Calculated properties

Compound & System & Functional & Remark & ΔE_des of the etch product [eV] \\
\hline
(10-14) NiCl2 surface & reaction Ni(SCH3)* + Cl* → Ni vacancy + NiCl(SCH3)(g) at a top Ni atom (originally bonded to 5 Cl), surface unit cell of 1.44 nm² & r2SCAN+rVV10 & not checked against measurements & 3.71 \\
alpha-AlF3 (01-12) slab with one surplus AlF3 formula unit on the surface & reaction Al(NMe2)2* + F* → AlF(NMe2)2(g) at the added Al atom (originally bonded to 5 F), surface unit cell of 1.92 nm² & r2SCAN+rVV10 & not checked against measurements & 4.31 \\
chlorinated m-HfO2(-111) with 9.2 Cl/nm² & reaction Hf(acac)4* → Hf vacancy + Hf(acac)4(g) at a top Hf atom (originally bonded to 4 O and 3 Cl), surface unit cell of 1.31 nm² & r2SCAN+rVV10 & not checked against measurements; a state may be metastable; crowded by its periodic images; includes the strain of a crowded layer; may include a rearrangement of the surface & 1.88 \\
GaF3(01-12) at its fivefold site & reaction Ga(HCOO)3* → Ga vacancy + Ga(HCOO)3(g) at a top Ga atom (originally bonded to 5 F), 2.01 nm² cell & r2SCAN+rVV10 & not checked against measurements; a state may be metastable & 5.27 \\
bare a-Al2O3 & reaction Al(CH3COO)3* + 3 H* (on O) → Al vacancy holding 3 H + Al(CH3COO)3(g) at a top Al atom (originally bonded to 3 O), surface unit cell of 1.11 nm² & HSE06-D3(BJ)//r2SCAN+rVV10 & not checked against measurements; one patch of a glass that a learned potential made & 4.11 \\
β-ZrF4 (-111) surface & reaction Zr(CH3)4* → Zr vacancy + Zr(CH3)4(g) at a top Zr atom (originally bonded to 6 F), surface unit cell of 1.80 nm² & r2SCAN+rVV10 & not checked against measurements & 0.70 \\
Rh(111) (one adatom) & reaction Rh(acac)2* → Rh(acac)2(g) at the added Rh atom (originally bonded to 3 Rh), surface unit cell of 1.55 nm² & rev-vdW-DF2//r2SCAN+rVV10 & not checked against measurements; its electronic state is in doubt; r2SCAN+rVV10's magnetism here may be an artefact & 3.67 \\
fluorinated β-Ga2O3 (010) surface with an F coverage of 11.6 nm⁻² & reaction Ga(SCH3)* + 2 F* → Ga vacancy + GaF2(SCH3)(g) at a top Ga atom (originally bonded to 3 F and 2 O), surface unit cell of 1.37 nm² & HSE06-D3(BJ)//r2SCAN+rVV10 & not checked against measurements; the surface is metastable, as it has a lower form & 5.09 \\
(100) HfF4 surface & reaction Hf(py)* + 4 F* → Hf vacancy + HfF4(py)(g) (py = pyridine) at a top Hf atom (originally bonded to 6 F), surface unit cell of 1.52 nm² & rev-vdW-DF2//r2SCAN+rVV10 & not checked against measurements & 3.29 \\
fluorinated bixbyite In2O3(111), with 3.4 F per nm² & reaction In(C2H5)2* + F* → In vacancy + InF(C2H5)2(g) at a top In atom (originally bonded to 3 O and 3 F), 1.78 nm² cell & rev-vdW-DF2//r2SCAN+rVV10 & not checked against measurements; a state may be metastable & 2.06 \\
fluorinated anatase TiO2(101), with 10.3 F per nm² & reaction Ti(acac)2* + 2 F* → Ti vacancy + TiF2(acac)2(g) at a top Ti atom (originally bonded to 4 O and 2 F), surface unit cell of 1.16 nm² & RPBE//r2SCAN+rVV10 & not checked against measurements; crowded by its periodic images & -0.24 \\
fluorine-terminated rutile SnO2(110) at 9.3 F nm⁻² & reaction Sn(CH3)2* + 2 F* → Sn vacancy + SnF2(CH3)2(g) at a top Sn atom (originally bonded to 5 O and 1 F), surface unit cell of 1.29 nm² & rev-vdW-DF2//r2SCAN+rVV10 & not checked against measurements; a state may be metastable; sensitive to the slab's thickness & 2.38 \\
Ru(0001) (one adatom) & reaction Ru(acac)2* → Ru(acac)2(g) at the added Ru atom (originally bonded to 3 Ru), surface unit cell of 1.57 nm² & r2SCAN+rVV10 & not checked against measurements & 4.58 \\
FeCl2(10-14) & reaction Fe(PMe3)* + 2 Cl* → Fe vacancy + FeCl2(PMe3)(g) at a top Fe atom (originally bonded to 5 Cl), 1.50 nm² cell & HSE06-D3(BJ)//r2SCAN+rVV10 & not checked against measurements; includes a rearrangement of the surface; the vacancy's form may be peculiar to r2SCAN+rVV10 & 3.52 \\
(10-14) MnCl2 surface & reaction Mn(NH3)* + 2 Cl* → Mn vacancy + MnCl2(NH3)(g) at a top Mn atom (originally bonded to 5 Cl), surface unit cell of 1.58 nm² & r2SCAN+rVV10 & not checked against measurements & 2.81 \\
β-ZrF4 (100) surface & reaction Zr(acac)4* → Zr vacancy + Zr(acac)4(g) at a top Zr atom (originally bonded to 6 F), surface unit cell of 1.54 nm² & RPBE//r2SCAN+rVV10 & not checked against measurements; a state may be metastable; crowded by its periodic images & -1.77 \\
fluorinated wurtzite ZnO(10-10), with 11.9 F per nm² & reaction Zn(N2H4)2* + 2 F* → Zn vacancy + ZnF2(N2H4)2(g) at a top Zn atom (originally bonded to 4 F and 1 O), 1.34 nm² cell & r2SCAN+rVV10 & not checked against measurements; a state may be metastable; the surface is metastable, as it has a lower form & 3.74 \\
bare bixbyite Y2O3(111) & reaction Y(hfac)3* + 3 H* (on O) → Y vacancy holding 3 H + Y(hfac)3(g) at a top Y atom (originally bonded to 5 O), 1.94 nm² cell & rev-vdW-DF2//r2SCAN+rVV10 & not checked against measurements; a state may be metastable & 5.44 \\
(10-14) MgCl2 surface & reaction Mg(NMe3)* + 2 Cl* → Mg vacancy + MgCl2(NMe3)(g) at a top Mg atom (originally bonded to 5 Cl), surface unit cell of 1.56 nm² & ωB97M-V//r2SCAN+rVV10 & not checked against measurements & 3.20 \\
Cu(111) with an adatom & reaction Cu(acac)2* → Cu(acac)2(g) at the added Cu atom (originally bonded to 3 Cu), 1.37 nm² cell & RPBE//r2SCAN+rVV10 & not checked against measurements; crowded by its periodic images & -1.07 \\
AlOF in amorphous form & reaction Al(NMe2)3* → Al vacancy + Al(NMe2)3(g) at a top Al atom (originally bonded to 4 F and 2 O), restructured surface, 1.39 nm² supercell & r2SCAN+rVV10 & not checked against measurements; a state may be metastable; one site of one small amorphous model & 3.92 \\
ScF3(100) slab at its fivefold-coordinated site & reaction Sc(OCH3)3* → Sc vacancy + Sc(OCH3)3(g) at a top Sc atom (originally bonded to 5 F), surface unit cell of 1.62 nm² & r2SCAN+rVV10 & not checked against measurements; a state may be metastable; the vacancy's form may be peculiar to r2SCAN+rVV10 & 5.40 \\
fluorinated monoclinic HfO2(-111), with 18.3 F per nm² & reaction Hf(C2H5)2* + 2 F* → Hf vacancy + HfF2(C2H5)2(g) at a top Hf atom (originally bonded to already come out onto the surface, 6.3 Å from its site, and has 6 F), in a rebuilt form of the surface, 1.31 nm² cell & RPBE//r2SCAN+rVV10 & not checked against measurements; the surface has many rebuilt forms, and lower ones may exist; the surface is metastable, as it has a lower form & 0.64 \\
(100) facet of δ-ZnCl2 & reaction Zn(CO)2* + 2 Cl* → Zn vacancy + ZnCl2(CO)2(g) at a top Zn atom (originally bonded to 4 Cl), surface unit cell of 1.82 nm² & HSE06-D3(BJ)//r2SCAN+rVV10 & not checked against measurements; a state may be metastable & 2.01 \\
(100) LiF surface & reaction Li(PMe3)* + F* → Li vacancy + LiF(PMe3)(g) at a top Li atom (originally bonded to 5 F), surface unit cell of 1.18 nm² & RPBE//r2SCAN+rVV10 & not checked against measurements & 2.43 \\
(10-14) CoCl2 surface & reaction Co(py)2* + 2 Cl* → Co vacancy + CoCl2(py)2(g) (py = pyridine) at a top Co atom (originally bonded to 5 Cl), surface unit cell of 1.49 nm² & HSE06-D3(BJ)//r2SCAN+rVV10 & not checked against measurements & 2.05 \\
Mo(110) (one adatom) & reaction Mo(CO)4* → Mo(CO)4(g) at the added Mo atom (originally bonded to 4 Mo), surface unit cell of 1.75 nm² & RPBE//r2SCAN+rVV10 & not checked against measurements; a state may be metastable & 3.86 \\
ZnF2(110) with a single extra ZnF2 formula unit & reaction Zn(CH3)2* → Zn(CH3)2(g) at the added Zn atom (originally bonded to 5 F), surface unit cell of 1.65 nm² & rev-vdW-DF2//r2SCAN+rVV10 & not checked against measurements; a state may be metastable & 0.63 \\
(111) CaF2 surface & reaction Ca(acac)2* → Ca vacancy + Ca(acac)2(g) at a top Ca atom (originally bonded to 7 F), surface unit cell of 1.52 nm² & HSE06-D3(BJ)//r2SCAN+rVV10 & not checked against measurements; crowded by its periodic images & 4.58 \\
(0001) LaF3 surface & reaction La(hfac)2* + F* → La vacancy + LaF(hfac)2(g) at a top La atom (originally bonded to 9 F), surface unit cell of 1.33 nm² & ωB97M-V//r2SCAN+rVV10 & not checked against measurements; a state may be metastable & 6.30 \\